* TiN [Fm-3m], cleavage through a sheet of Cr on Ti sites in the (100) plane, 2.79 Cr per nm² or 1 per 4 primitive cells of the plane, neutral cell, cut between atomic planes 2.12 Å apart, with Ti and N outermost on both sides: PBEsol on rescaled r2SCAN geometries (remark: not checked against measurements) change in relaxed ideal work of fracture per Cr atom (energy at the new surface minus that in the bulk, negative if embrittling) 0.05 eV, relative change in relaxed work of separation with respect to the pure crystal 0.8 %, relaxed work of separation W_sep (both surfaces combined) 3.00 J m-2